First-principles data

Calculations on the reaction [C2H5O]* + HfI4 → I* + [C2H5O]HfI3 at a full inhibitor layer of ethanol (bound by EtOH → C2H5O* + ½ H2; 5.7 per nm²), less one molecule per cell, on clean (0001) surface of ruthenium (1.57 nm² surface unit cell) with r²SCAN+rVV10 (remark: not checked against measurements; the separated products may be too high) yield an overall energy change of reaction from isolated reactants to isolated products of -1.75 eV.
Calculations on the reaction cyclo[C(CC)CCH(O)CCHCH]* → cyclo[CCCH(O)CCHCH]* + C2* on Mo(111) with RPBE//rev-vdW-DF2 (remark: not checked against measurements) yield a reaction energy at infinite separation of the adsorbed species of 0.03 eV.